DFT results

Q: What does DFT-r2SCAN give for GaSb(110) with an Ir overlayer?
A: The interface energy is 0.80 J/m².

Task: estimate the DFT-r2SCAN result for Ge(100) with a Pt5Ga3 overlayer.
Answer: interface energy 0.40 J/m²

Task: estimate the DFT-r2SCAN result for Si(100) with a ZrSi2 overlayer, with N segregated at the interface.
Answer: interface energy 0.78 J/m²

Q: What does DFT-r2SCAN give for InAs(110) with a TaSi2 overlayer?
A: The interface energy is 1.59 J/m².